Calculated properties

| Crystal | Symmetry | Theory | Result |
|---|---|---|---|
| CdZn₄Te₃Se₂ | Cm, monoclinic | DFT-LDA | a 7.222 angstrom; unit cell dimension b 4.182 angstrom; c lattice constant 17.37 angstrom; calculated density 5.846 g cm⁻³; mean nearest-neighbour distance 2.521 angstrom; Te–neighbour distance averaged over the 4 closest atoms 2.627 angstrom |
| Hf3Nb5N8 | Pmm2 | DFT (PBEsol) | a 3.016 angstrom; unit cell dimension b 10.94 angstrom; c lattice constant 5.232 angstrom |